DFT results

Crystal; Method; Energy from the start [eV]
SiC: 4H-SiC with 3 C added, in charge state +1, structure 84727d; PBEsol; -0.86